{"compound": "Bi3SbTe6", "space_group": "R-3m, rhombohedral", "system": "N_Te, an ordered alloy, on the 6c site with 3 Bi neighbours at a mean 3.07 Å", "method": "DD-RSH-CAM", "nearest-neighbour N–Bi distance, charge state -1 [Å]": 2.23, "off-center distance of the N dopant, charge state -1 [Å]": 1.01}